DFT results

Q: What does r²SCAN+rVV10, against HSE06's band edges give for interstitial H in CsKS₃ (space group Cmc2₁, No. 36)?
A: The donor CTL below the CB minimum is 2.05 eV, the acceptor level of interstitial hydrogen above the valence-band maximum is 1.51 eV and the depth of the deepest CTL from the closest band edge is 0.99 eV.